First-principles data

- TiP$_{2}$S$_{6}$ (space group Fdd2): r²SCAN ρ 2.12 g/cc, energy relative to competing phases -46 meV/atom, atomization energy per atom 3.94 eV atom⁻¹
- NH$_{3}$Br (space group Cm): r²SCAN+D4 ρ 1.85 g/cc, energy relative to competing phases 195 meV/atom
- lutetium chloride (space group R$\bar{3}$): r²SCAN+D4 ρ 4.03 g/cc, energy relative to competing phases -1143 meV/atom [observed: LuCl3 (C2/m): density = 3.98 g/cm³]
- ZrCoRhSn (space group F-43m): r²SCAN ρ 9.37 g/cc, atomization energy per atom 5.41 eV atom⁻¹, D(E$_{F}$) 0.16 per eV per atom